Computed values

According to r2SCAN+D4, Bi4Sb2Te9 (space group Cm, no. 8) has a conduction-band effective mass of 0.11 m0.
At the PW91 level, NaO3Ta (space group R-3, no. 148) shows a conduction-band effective mass of 2.24 m0.
At the optB88-vdW level, Na5LiC6 (space group Imm2) shows a conduction-band effective mass of 0.82 m0.
At the PW91 level, Tl2AlInSe4 (space group I-42m) shows a conduction-band effective mass of 0.34 m0.
At the DFT (LDA) level, ZrTiP2Cl2 (space group Pm) shows a conduction-band effective mass of 1.63 m0.
According to mBJ, GeHf3N8Sn4 (space group Pm, no. 6) has a conduction-band effective mass of 0.51 m0.
At the DFT-PBE level, InN5Sc4 (space group I4/mmm, no. 139) (remark: doubtful: the gap is so narrow that the bands may be inverted) shows a conduction-band effective mass of 0.24 m0.
At the DFT (LDA) level, CdMgO4Zn2 (space group P3m1, no. 156) shows a conduction-band effective mass of 0.16 m0.
At the DFT-PBEsol level, AgCuLa2Se4 (space group Pma2, no. 28) shows a conduction-band effective mass of 0.35 m0.
According to PBE+D3(BJ), Mg3S2Te (space group P31m, no. 157) has a conduction-band effective mass of 0.24 m0.
At the DFT-r2SCAN level, a sheet of Ga4TeSeS2 shows a conduction-band effective mass of 0.21 m0.
According to AM05, BiLiO3 (space group R-3, no. 148) has a conduction-band effective mass of 0.36 m0.
At the DFT-r2SCAN level, Ge3SnSi2N8 (space group Pm) shows a conduction-band effective mass of 0.30 m0.
According to r2SCAN+SOC, In4SSeTe2 (space group Pm, no. 6) has a conduction-band effective mass of 0.13 m0.
At the DFT-PBE level, S4Se2W3 (space group Cm, no. 8) shows a conduction-band effective mass of 0.64 m0.
According to DFT-PBEsol, AgBr3Cl3Cs2In (space group Fmm2, no. 42) has a conduction-band effective mass of 0.20 m0.
At the DFT-r2SCAN level, a two-dimensional crystal of MoSTe shows a conduction-band effective mass of 0.61 m0.
According to SCAN, N2PbSi (space group P3m1, no. 156) has a conduction-band effective mass of 0.55 m0.
At the PBE+D3(BJ) level, rhombohedral BiI3 shows a conduction-band effective mass of 0.50 m0.
At the GLLB-SC level, a two-dimensional crystal of 3R-S2W (space group R3m, no. 160) (2 layers) (remark: doubtful) shows a conduction-band effective mass of 0.32 m0.
According to PBE+D3, a two-dimensional crystal of 2H-S2Sn (2 layers) has a conduction-band effective mass of 0.38 m0.
According to vdW-DF2, Cl2INa3 (space group P-3m1, no. 164) has a conduction-band effective mass of 0.37 m0.
At the PBE+D3(BJ) level, a sheet of WSSe (space group R3m) (3 layers) (remark: doubtful) shows a conduction-band effective mass of 0.68 m0.
At the DFT-PBEsol level, AlAs3GaIn (space group P3m1, no. 156) shows a conduction-band effective mass of 0.04 m0.
According to DFT-PBEsol, HgMg2S2Te2Zn (space group P1, no. 1) (remark: doubtful: the gap is so narrow that the bands may be inverted) has a conduction-band effective mass of 0.09 m0.
According to PBE+D3(BJ), a sheet of InGaSe2 (space group R3m) (1 layer) has a conduction-band effective mass of 0.16 m0.
According to r2SCAN+D3(BJ), S2Si (space group P42/nmc, no. 137) has a conduction-band effective mass of 0.39 m0.
According to DFT-r2SCAN, InGa2Al3As5P (space group Cm) has a conduction-band effective mass of 0.11 m0.
At the DFT-PBEsol level, Al2GaInSb4 (space group I-42m, no. 121) (remark: doubtful) shows a conduction-band effective mass of 0.12 m0.
At the RPBE level, AlInO3 (space group R3c, no. 161) shows a conduction-band effective mass of 0.28 m0.
At the PBE+D3(BJ) level, Cd2MgSTe2 (space group Imm2, no. 44) shows a conduction-band effective mass of 0.11 m0.
According to DFT-PBEsol, Al2O8Sc2Si (space group C2/m, no. 12) (remark: doubtful) has a conduction-band effective mass of 1.63 m0.